Compound  Space group  System  Functional  Result  observed
Sr2ZrPbO6  P4/mmm  -  DFT-LDA  density 6.657 g/cm³; mean distance to the nearest neighbour 2.225 Å; lattice constant a 5.847 Å; lattice constant c 4.157 Å; mean distance from the Pb site to its 6 nearest neighbours 2.094 Å  -
Sr2SnRuO6  C2/m  -  DFT (PBEsol)  density 6.447 g/cm³; mean distance to the nearest neighbour 2.091 Å; lattice constant a 9.712 Å; lattice constant b 5.599 Å; lattice constant c 5.702 Å; β of the conventional cell 125.3 °  -
ZnCd3Te4  P-43m  -1.2% uniaxial strain along [110]  DFT-LDA  density 6.038 g/cm³; mean distance to the nearest neighbour 2.674 Å; shortest distance from Zn to its first shell of neighbours 2.614 Å; longest distance from Zn to its first shell of neighbours 2.620 Å; mean transverse strain 0.398 %  -
ScBiO2Te  I4mm  -  DFT (PBE)  density 7.358 g/cm³; mean distance to the nearest neighbour 2.426 Å; lattice constant a 3.867 Å; lattice constant c 12.48 Å; mean distance from the Te site to its 22 nearest neighbours 3.656 Å  -
AgF2  Fm-3m  -  PBE+D3(BJ)  density 6.114 g/cm³; mean distance to the nearest neighbour 2.343 Å; lattice constant a 5.411 Å; shortest distance from Ag to another atom 2.343 Å  AgF2 (orthorhombic, Pbca): density 5.942 g/cm³
SbB6N7  Fmm2  -  r2SCAN+D3(BJ)  density 3.338 g/cm³; mean distance to the nearest neighbour 1.484 Å; lattice constant a 6.582 Å; lattice constant b 19.21 Å; lattice constant c 4.480 Å; mean distance from the Sb site to its 3 nearest neighbours 2.058 Å  -
LiZrNbCo  Pmm2  -  DFT (PBE)  density 6.543 g/cm³; mean distance to the nearest neighbour 2.601 Å; lattice constant a 2.929 Å; lattice constant b 4.389 Å; lattice constant c 9.873 Å; mean distance from the Co site to its 11 nearest neighbours 2.740 Å  -
wurtzite CdO  -  -  DFT (r2SCAN)  density 6.474 g/cm³; mean distance to the nearest neighbour 2.200 Å; lattice constant a 3.665 Å; lattice constant c 5.663 Å; mean distance from the Cd site to its 4 nearest neighbours 2.207 Å  CdO (Fm-3m): density 8.15 g/cm³ (293 K, crystalline)
MgIn  Pm-3m  -  DFT (PBEsol)  density 5.089 g/cm³; mean distance to the nearest neighbour 3.089 Å; lattice constant a 3.567 Å; mean distance from the In site to its 8 nearest neighbours 3.089 Å  -
WCo  P-6m2  -  DFT (PBEsol)  density 15.44 g/cm³; mean distance to the nearest neighbour 2.598 Å; lattice constant a 2.690 Å; lattice constant c 4.166 Å; mean distance from the Co site to its 12 nearest neighbours 2.644 Å  -
HfSi2N3  I4/mmm  -  DFT (PBEsol)  density 7.395 g/cm³; mean distance to the nearest neighbour 1.980 Å; lattice constant a 3.090 Å; lattice constant c 13.01 Å; mean distance from the Si site to its 6 nearest neighbours 2.154 Å  -
ScAlB2N4  P3m1  -  PBE+D3(BJ)  density 3.053 g/cm³; mean distance to the nearest neighbour 1.755 Å; lattice constant a 2.672 Å; lattice constant c 13.16 Å; mean distance from the Sc site to its 3 nearest neighbours 2.068 Å  -
AgInO2  Pmma  -  DFT (PBE)  density 6.646 g/cm³; mean distance to the nearest neighbour 2.178 Å; lattice constant a 4.354 Å; lattice constant b 3.612 Å; lattice constant c 8.093 Å; mean distance from the In site to its 4 nearest neighbours 2.160 Å  -
Pt2GeSi  P21/m  -  DFT (PBE)  density 12.60 g/cm³; mean distance to the nearest neighbour 2.463 Å; lattice constant a 5.737 Å; lattice constant b 3.683 Å; lattice constant c 6.121 Å; β of the conventional cell 90.29 °  -
Li2HfWSe6  R3  -  DFT (PBE)  density 6.272 g/cm³; mean distance to the nearest neighbour 2.521 Å; lattice constant a 6.687 Å; lattice constant c 17.43 Å; mean distance from the Se site to its 4 nearest neighbours 2.658 Å  -
HfSiO4  Fmmm  -  DFT (PBEsol)  density 3.190 g/cm³; mean distance to the nearest neighbour 1.721 Å; lattice constant a 5.567 Å; lattice constant b 13.53 Å; lattice constant c 14.96 Å; mean distance from the Hf site to its 4 nearest neighbours 1.921 Å  HfSiO4 (tetragonal, I41/amd): density 7 g/cm³ (298 K)